Calculated properties

Th5SbTe4 (space group P4/mmm) was studied in r2SCAN+rVV10, harmonic, where its 1D u_rms(Te) at 298 K (r2SCAN+rVV10) equals 0.0772 Å. Within r2SCAN+rVV10, harmonic, Sc4SbTe3 (space group I4/mmm) is found to have a 1D u_rms(Te) at 298 K (r2SCAN+rVV10) of 0.0937 Å. Within r2SCAN+rVV10, harmonic, GaNaTe2 (space group I4/mcm) is found to have a 1D u_rms(Te) at 298 K (r2SCAN+rVV10) of 0.1271 Å. sulvanite NbCu3Te4 (space group P-43m) was studied in r2SCAN+rVV10, harmonic, where its 1D u_rms(Te) at 298 K (r2SCAN+rVV10) equals 0.1005 Å.